| compound | system | theory | result |
|---|---|---|---|
| gaseous CF3OH⁺ | doublet, cation of: trifluoromethanol | ωB97X-D3(BJ) | shortest C–F bond distance 1.270 Å; maximum C–F bond length 1.283 Å; internuclear separation R(C–O) 1.642 Å; internuclear separation R(O–H) 0.998 Å |
| gaseous C3F3⁺ | singlet, cation of: trifluoropropargyl radical | ωB97X-D3(BJ) | shortest C–F bond distance 1.228 Å; maximum C–F bond length 1.258 Å; length of the shortest C-C bond 1.206 Å; C-C bond length (max.) 1.368 Å |
| gaseous n-C4F9 | name: nonafluorobutyl radical | ωB97X-D3(BJ) | shortest C–F bond distance 1.321 Å; maximum C–F bond length 1.351 Å; length of the shortest C-C bond 1.525 Å; C-C bond length (max.) 1.563 Å |
| gaseous C6HF5⁺ | doublet, cation of: pentafluorobenzene | ωB97X-D3(BJ) | shortest C–F bond distance 1.294 Å; maximum C–F bond length 1.309 Å; length of the shortest C-C bond 1.378 Å; C-C bond length (max.) 1.450 Å; internuclear distance of the C–H bond 1.083 Å |
| gaseous C6F12O | name: perfluoro(2-methyl-3-pentanone) | ωB97X-D3(BJ) | shortest C–F bond distance 1.334 Å; maximum C–F bond length 1.367 Å; length of the shortest C-C bond 1.553 Å; C-C bond length (max.) 1.559 Å; internuclear distance of the C–O bond 1.195 Å |
| gaseous n-C3F7OCF=CF2 | name: perfluoro(propyl vinyl ether) | ωB97X-D3(BJ) | shortest C–F bond distance 1.316 Å; maximum C–F bond length 1.344 Å; length of the shortest C-C bond 1.331 Å; C-C bond length (max.) 1.561 Å; shortest C–O bond distance 1.365 Å; maximum C–O bond length 1.379 Å |
| gaseous c-C5F8⁺ | doublet, cation of: octafluorocyclopentene | ωB97X-D3(BJ) | shortest C–F bond distance 1.265 Å; maximum C–F bond length 1.341 Å; length of the shortest C-C bond 1.420 Å; C-C bond length (max.) 1.574 Å |